Computed values

crystal, space group, theory, remark, electronic density of states near the Fermi level (within about 0.2 eV) [states/eV per atom]
Ag₃AsSe₄, P4̄3m, r2SCAN, doubtful, 0.368
Y₂ZnSi, P4/mmm, PBEsol, doubtful, 0.468